| Formula | Symmetry | Case | Method | Remark | Highest zone-center phonon [cm⁻¹] |
|---|---|---|---|---|---|
| Cd2SnSiSb4 | I-4, No. 82 | - | SevenNet-l3i5 (machine-learned potential) | without LO-TO splitting | 282 |
| LiZnSbO4 | I-4 | - | DFT-PBEsol | without LO-TO splitting | 707 |
| Ca2Sc2O5 | P4/mmm, No. 123 | - | rigid-ion Morse (force field) | without LO-TO splitting | 885 |
| L21 FeCo2Ge | - | +1.6% uniaxial strain along [111], other dimensions held | DFT-PBEsol | without LO-TO splitting | 250 |